Simulation summary

We ran transition-state theory on HSE06-D3(BJ)//r2SCAN+rVV10 on the reaction [C6H6N]* + ZrCl4 → Cl* + [C6H6N]ZrCl3 at a full inhibitor layer of aniline (bound by aniline + OH* → C6H6N* + H2O; 4.2 per nm²) on amorphous HfO2 with 6.7 OH per nm² (1.19 nm² cell, gas at 10 Pa) (remark: not checked against measurements; one patch of a glass that a learned potential made; with estimated vibrations) and found that its log10(k/s⁻¹) from the adsorbed state at 250 °C is 0.2.